Calculated properties

| Compound | Symmetry | Case | Functional | Result |
|---|---|---|---|---|
| hafnium zirconate (HfZrO₄) | Pc | native oxygen interstitial adjacent to a silicon-for-hafnium substitution, polar o-phase, alternating Hf/Zr (001) layers, q = -2, 3-coordinate O site, defect point group C1 | PBEsol at r²SCAN's lattice | ⟨d(Si–O)⟩ over 4 O neighbors of the defect Si 1.693 Å |
| cubic yttrium sesquioxide | - | silicon-for-yttrium substitution adjacent to a fluorine-for-oxygen substitution, charge state +2, C1 symmetry | DFT (r2SCAN) | ⟨d(Si–O)⟩ over 4 O neighbors of the defect Si 1.686 Å; ⟨d(F–Y)⟩ over 3 Y neighbors of the defect F 2.273 Å; net integrated spin magnetization 0 Bohr magnetons |